Computed values

Formula; Symmetry; Case; Theory; Calculated band gap [eV]
CuV₂O₆ (110) surface; P1̄; 9.6 Å slab; HISS; 4.08
Ag₂HgSnS₃Te; Cm; -; HSE06; 0.77
Zn₂InSb₂ (112̄0) surface; P3̄m1; 6.5 Å slab; HSE06; 0.00
AgBiF₄; P4/mmm; -; HSE06; 3.94
GeHfO₃ (112̄0) surface; R3m; 11.5 Å slab; sX-LDA; 3.46
Li₄Si₂Se₃S₃; P1; -; HSE06; 3.39
Mg₂Zn₄S₅Se; P1; -; r2SCAN; 3.04
Sb₃Se₂S; P1; -; rev-vdW-DF2; 0.00